Simulation summary

| Formula | Case | Theory | Remark | Core-level Hf 4f7/2 binding energy (from the vacuum level of the adsorbate-free surface, calibrated to one measured line) [eV] |
|---|---|---|---|---|
| amorphous HfO₂ surface at a coverage of 6.7 F atoms per nm² | surface Hf atom (bonded to 5 O and F, and to N of the adsorbate; 3.4 Å below the adsorbate-free surface's top heavy atom) beside intact adsorbed SiMe2(NMe2)2, surface concentration Γ = 0.84 nm⁻² | r2SCAN ΔSCF on r2SCAN+rVV10 geometries | its lab check passed, but had no case like this; one small patch, and a learned potential made the glass; the surface is metastable, as it has a lower form; its calibration, in a metal, may not carry over; less sure for a transition metal in a compound | 22.33 |